[HISS] baddeleyite-type HfO2, magnesium dopant on a hafnium site, spin state with total moment 0 μB for defect charge 0 and 1 μB for defect charge -1 (remark: one charge is never the lowest (negative U); the carrier changes its orbital on the way; one vibration describes it poorly; the host also self-traps holes; such barriers missed their lab check, and real ones can be far lower): classical capture barrier from the configuration-coordinate curves (hole capture at charge -1) = 0.67 eV
[PBE0-D3(BJ) on r2SCAN+rVV10 geometries] SiO2 glass with six Si atoms per OH group (represented by Si36O75H6), reaction Si-OH + H2 → Si-H + H2O of one molecule with one Si-OH bond, at one 1.62 Å bond selected for a low transition-state energy, attacked Si coordinated by 4 O, leaving O by 1 H and 1 Si, Si–O–H angle 118° (remark: the same calculation in r2SCAN+rVV10 missed its lab check on reaction energies; the glass is a bond-switching model): reaction energy (from the free gas and the empty glass, with the by-product removed to the gas, negative if favourable) = 1.05 eV
[r2SCAN+rVV10] pristine Ru(0001), surface Ru atom (bonded to H and 9 Ru; level with the adsorbate-free surface's top heavy atom; one of 2 alike) beside reacted HCOOH (split into CHO2 (on Ru) and H (on Ru)), θ = 0.99 nm⁻² (remark: other products may be lower): bond length Ru-H = 1.93 Å, shortest bond length Ru-Ru = 2.56 Å, longest bond length Ru-Ru = 2.78 Å
[optB88-vdW//rev-vdW-DF2] the reaction Ni(acac)2* → Ni(CH3C(O)CC(CH3)O)(acac)* + H* on Al/Ni-terminated NiAl(110) precovered with 1.8 acac per nm², 1.64 nm² cell, acac: acetylacetonate (remark: the same calculation in rev-vdW-DF2 missed its lab check on clean surfaces' barriers; it binds differently on the clean surface): energy of the transition state less that on the clean surface, both relative to the gas = -0.70 eV
[r2SCAN] cubic In2O3, hydrogen–fluorine defect pair (H_i–F_i), charge 0, C1 symmetry, local vibrational mode: the 5th highest of 6, mostly of atoms other than the defect's H and F (remark: may lie within the host's longitudinal optical band): share of the mode's kinetic energy (on an O 2.51 Å from the defect's F) = 0.52, share of the mode's kinetic energy (on a nearby O) = 0.16
[RPBE//r2SCAN+rVV10] β-Si3N4(0001) substrate with reactive-site densities of 6.0 NH2/nm² and 6.0 NH/nm², reaction N-SiH2(NEt2)* + H → N-SiH2* + HNEt2 (ligand's removal by a hydrogen atom; following N-H* + SiH2(NEt2)2 → N-SiH2(NEt2)* + HNEt2; the grafted Si is bonded to one NH of the surface), surface supercell of 1.50 nm² (remark: not checked against measurements): adsorption energy before reaction (negative if bound) = 0.08 eV, reaction energy (from the separated reactants to the separated products) = -0.97 eV
[scalar-relativistic CCSD(T)] Cu + As system (two neutral atoms in free space), lowest-lying state found, classical elastic scattering, repulsive part of the interaction, vs. relative kinetic energy (remark: not checked against measurements): momentum-transfer cross section (at 100 eV) = 3.59 Å², momentum-transfer cross section (at 300 eV) = 2.31 Å²
[transition-state theory on rev-vdW-DF2//r2SCAN+rVV10] bare Cu(111) surface, reaction Ru(EtCp)2 → C14H17Ru* + H* (by C-H scission; Ru(EtCp)2 = bis(ethylcyclopentadienyl)ruthenium) at a full inhibitor layer of 3-hexyne (bound by hexyne → C6H9* + ½ H2; 2.7 per nm²), less one molecule per cell,, 1.48 nm² supercell, gas pressure 10 Pa (remark: not checked against measurements; assumes that the H is carried off; the inhibitors move aside, over an unknown barrier; with estimated vibrations): log10 of the net rate per site in s⁻¹, ignoring competing reactions (150 °C) = -9.6, log10 of the net rate per site in s⁻¹, ignoring competing reactions (250 °C) = -7.9, log10 of the net rate per site in s⁻¹, ignoring competing reactions (350 °C) = -6.7
[BEEF-vdW on rescaled rev-vdW-DF2 geometries] Ti in place of one Ir atom 4.4 Å below the Ir(111) surface (remark: the same calculation in rev-vdW-DF2 missed its lab check on pure metals): substitution energy (Ti taken from solid Ti, Ir returned to solid Ir) = -2.61 eV
[HSE06 ΔSCF on r2SCAN geometries] tetragonal HfSiO4 (I4_1/amd), titanium dopant on a hafnium site, charge 0, atom: Si with 4 O at 1.63 to 1.64 Å, 3.6 Å from the defect (remark: such values missed their lab check; the frozen core may make Si's shifts 10 to 20% too large): core-level Si 2p binding-energy shift (relative to the perfect crystal) = 0.02 eV
[r2SCAN] amorphous In-Ga-O with In:Ga = 1:1, Ga atom (bonded to 4 O; 3.35 Å from the defect) at interstitial H (charge -1; as a hydroxyl; nearest metals Ga at 2.5 Å, In at 2.6 Å, Ga at 2.8 Å, In at 3.2 Å and In at 3.3 Å) (remark: such values missed their lab check; a learned potential made the glass; metals trap two of the electrons, and in HSE06 such forms are almost never as stable as charge +1): quadrupole coupling C_Q of ⁷¹Ga = -23.6 MHz, field-gradient asymmetry η = 0.69
[ωB97M(2)//PBE0-D3(BJ)] gas-phase reaction Al(CH3)ClF → Al(CH3)Cl + F (remark: not checked against measurements): reaction enthalpy at 298 K = 653.2 kJ/mol
[ωB97X-D3(BJ)] gaseous RuCl2Br⁺, triplet, cation of: bromodichlororuthenium (remark: a ground state's spin is unsure): harmonic wavenumber (mode 1 of 6 in ascending order) = 37 cm-1, harmonic wavenumber (mode 2 of 6 in ascending order) = 97 cm-1, harmonic wavenumber (mode 3 of 6 in ascending order) = 114 cm-1, harmonic wavenumber (mode 4 of 6 in ascending order) = 354 cm-1, harmonic wavenumber (mode 5 of 6 in ascending order) = 492 cm-1, harmonic wavenumber (mode 6 of 6 in ascending order) = 527 cm-1
[r2SCAN+rVV10] substrate-free film of 5 cation layers cut parallel to (001) from crystalline SnO2 of the α-PbO2 structure type (Pbcn), Miller indices referred to a 4.7 × 5.7 × 5.2 Å cell, clean surface (remark: this method missed its lab check): change from the bulk in the spacing between cation layers 1 and 2 (counted from the surface, mean of both faces) = 0.6 %, change from the bulk in the spacing between cation layers 2 and 3 (counted from the surface, mean of both faces) = 1.4 %
[rev-vdW-DF2] RhI3 adsorbed on Si-terminated MnP-type RhSi(011) (axes b < a < c): zero-point energy change on adsorption = 0.02 eV, net Bader charge on the adsorbate = -0.67 e, work function change on adsorption (one adsorbate per 1.58 nm²) = 0.41 eV, highest harmonic wavenumber of the adsorbate = 242 cm-1
[ωB97M-V//ωB97X-D3(BJ)] Hf(OH) + O⁻ channel of DEA to gaseous HfO(OH) (remark: not checked against measurements): thermochemical threshold energy at 0 K = 5.69 eV
[ωB97X-D3(BJ)] gaseous ScCl2⁺, singlet, cation of: scandium dichloride: Sc-Cl distance (center to ligand) = 2.181 Å, Cl-Sc-Cl angle = 117 degrees
[HSE06-D3//r2SCAN+rVV10] RuO4 adsorbed on bare AlN(10-10), coverage 1.08 per nm², intact (remark: not checked against measurements; partly dissociated, with a bond stretched by over 18%; the gap nearly closes, so it's sensitive to the cell and method): adsorption energy (negative if bound) = -4.64 eV
[RPBE on rescaled r2SCAN geometries] cubic AlNi3 (Pm-3m), interstitial carbon atom, C at the most stable site, with 6 Ni neighbors, diamond reference (remark: not checked against measurements; run without spin, though r2SCAN would give the crystal moments): solution energy (without zero-point energy) = -0.39 eV
[HSE06] zincblende Si0.5Ge0.5, vacancy–boron defect pair (Vac_Si–B_Ge), ordered alloy, total magnetic moment 2 μB for q = -1 and 1 μB for q = -2 (remark: the spin is unsure; the pair isn't bound at some charges): mass-weighted displacement ΔQ between the charge states (-1/-2) = 2.74 amu^½ Å, largest displacement of an atom between the charge states (-1/-2) = 0.15 Å
[r2SCAN+rVV10] unpassivated Si(100) reconstructed into asymmetric dimers with p(2×2) periodicity, band of the rock of CH3 bonded to Si (mixed with the antisymmetric Si-C stretch of CH3 bonded to Si; the 2nd highest in wavenumber of 3 such; 2 modes per cell) at the reacting site after the step SiMe3Cl → SiMe3* + Cl*, simulation cell of 1.2 nm² (remark: the product may have lower forms): harmonic wavenumber (intensity-weighted mean) = 739 cm-1
[PBE0-D3(BJ) on r2SCAN+rVV10 geometries] amorphous SiOₓ with x = 1.5 (modelled as Si44O66), reaction Si-O + H2O → Si-OH + H-O of one molecule with one Si-O bond, mean over 3 typical bonds (remark: the same calculation in r2SCAN+rVV10 missed its lab check on reaction energies; the glass is a bond-switching model; at some sites the attacked bond doesn't fully break): reaction energy (from the free gas and the empty glass, negative if favourable) = 0.56 eV
[r2SCAN-D4//ωB97X-D3(BJ)] gas-phase dissociative ionization e⁻ + W(CO)5(NCMe) → W(CO)4(NCMe) + CO⁺ + 2 e⁻, NCMe: acetonitrile (remark: not checked against measurements): thermochemical threshold energy at 0 K = 15.78 eV
[TASK on r2SCAN geometries] F-43m InP with [Si_In] = 1.2×10²¹ cm⁻³ (6.25% of In sites), neutral dopants in a periodic supercell, lattice constants fixed at the undoped r2SCAN+rVV10 values, without SOC (remark: the same calculation in HSE06 missed its lab check): rise of the absorption edge (undoped host with as many electrons in rigid bands) = 0.973 eV, optical effective mass (undoped host with as many electrons in rigid bands) = 0.311 m_e, unscreened plasma energy (undoped host with as many electrons in rigid bands) = 2.33 eV